Calculated properties

clean TiN(100) surface, reaction CH3O3S* → CH3O2S* + O* at a full inhibitor layer of methanesulfonic acid (bound by MeSO3H → CH3SO3* + ½ H2; 5.6 per nm²), slab cell with a surface area of 1.78 nm² by r2SCAN+rVV10 (remark: this method missed its lab check on layers' densities and losses) => Ea 2.05 eV
monoclinic HfO2(-111) hydroxylated to 2.3 OH/nm² at terminal sites and 2.3 OH/nm² at bridging sites, reaction BuSH → SBu* + H* (by S-H scission; BuSH = butanethiol), slab cell with a surface area of 1.31 nm² by r2SCAN+rVV10 (remark: this method missed its lab check on barriers) => reaction barrier from the adsorbed state 0.08 eV, apparent barrier (transition state vs. separated reactants) -1.18 eV
SiO2(101) (α-cristobalite, NH2 coverage 4.9 nm⁻²), reaction N-H* + Hf(MeCp)2Me(OMe) → N-Hf(MeCp)2Me* + MeOH (Hf(MeCp)2Me(OMe) = methoxo(methyl)bis(methylcyclopentadienyl)hafnium), slab cell with a surface area of 1.63 nm² by r2SCAN+rVV10 (remark: this method missed its lab check on barriers; the slab has a lower form; the surface is metastable, as it has a lower form) => reaction barrier from the adsorbed state 1.22 eV, apparent barrier (transition state vs. separated reactants) 0.26 eV